DFT results

Crystal	System	Functional	Remark	Lower bound on log10 of the ratio of uptake rates, Rh(111) to SiO2, at 250 °C	Lower bound on log10 of the ratio of uptake rates, Rh(111) to SiO2, at 350 °C	Upper bound of log_10(r_Rh(111)/r_SiO2), r = uptake rate, at 250 °C	Upper bound of log_10(r_Rh(111)/r_SiO2), r = uptake rate, at 350 °C
bare Rh(111) as against amorphous SiO2 with 4.1 × 10¹⁴ OH/cm²	initial uptake of tricarbonyl(trimethylenemethane)ruthenium with no inhibitor, p_precursor = 10 Pa	transition-state theory on optB88-vdW//r²SCAN+rVV10 (no better than guessing on published processes)	r2SCAN+rVV10 missed its lab check on sticking probabilities; first steps on ideal surfaces, not a film's selectivity; one patch of a glass that a learned potential made; the limits are for a further step that takes 1 s or no time; the reference surface relaxed to a lower form; the slab has a lower form; this approach missed its lab check on selectivity; uptake on Rh(111) may be too high	4.7	4.8	6.9	8.7